Calculated properties

crystal	case	functional	remark	k_B T² d ln k_des/dT for molecular desorption at 250 °C [eV]	base-10 logarithm of the rate constant for desorption of the intact molecule in s⁻¹ at 150 °C	base-10 logarithm of the rate constant for desorption of the intact molecule in s⁻¹ at 250 °C
amorphous SiO2 with 4.1 OH per nm²	tricarbonyl(cycloheptatriene)molybdenum adsorbed on a full inhibitor layer of butylphosphonic acid (bound by BuPO3H2 + OH* → PC4H10O3* + H2O; 3.4 per nm²), 1.45 nm² cell	transition-state theory on HSE06-D3(BJ)//r2SCAN+rVV10	not checked against measurements; one patch of a glass that a learned potential made; the slab has a lower form; with estimated vibrations	0.56	11.3	12.6